Calculated properties

When ZrI₃/D0_23-ZrAl₃(110) (Al-terminated) is calculated with detailed balance with unit sticking on r²SCAN+rVV10//rev-vdW-DF2 (remark: the same calculation in rev-vdW-DF2 missed its lab check on binding energies), the log10 of the thermal desorption rate constant k_des in s⁻¹ at 200 °C is -17.7, the log10 of the thermal desorption rate constant k_des in s⁻¹ at 300 °C is -11.6 and the log10 of the thermal desorption rate constant k_des in s⁻¹ at 400 °C is -7.3.